Task: estimate the MACE-MPA-0 (machine-learned potential) result for Cu3Au-type MnNi3.
Answer: ΔHf -0.1 eV/atom

Task: estimate the DFT (PBEsol) result for orthorhombic Hg2ZnS2Se [Imm2, No. 44].
Answer: ΔHf -0.4 eV/atom

Measurements on MgGeO3 (phase not stated) find a formation enthalpy of -1208.3 kJ/mol (298 K).
Task: estimate the DFT (PBE) result for MgGeO3 ilmenite.
Answer: ΔHf -2.1 eV/atom

Task: estimate the rSCAN result for tetragonal BaPdNiAs2 [I-4m2, No. 119] (remark: doubtful: it includes the strain energy of another functional's geometry).
Answer: ΔHf -0.7 eV/atom